Computed values

Task: estimate the ωB97M-V/C-PCM//B3LYP-D4 with no outer waters and a literature proton hydration energy result for the protolytic equilibrium [HfCl2(OH)2(H2O)2] ⇌ [HfCl2(OH)3(H2O)]⁻ + H⁺ in aqueous medium (remark: the same calculation in ωB97M-V/SMD missed its lab check).
Answer: negative base-10 logarithm of the acid dissociation constant at 25 °C 0.8

Task: estimate the r2SCAN-D4//ωB97X-D3(BJ) result for the gas-phase dissociative electron attachment e⁻ + CuCp(PF3) → CuCp⁻ + PF3 (remark: not checked against measurements; a structure keeps a stray imaginary mode).
Answer: thermodynamic threshold (T = 0 K) 1.33 eV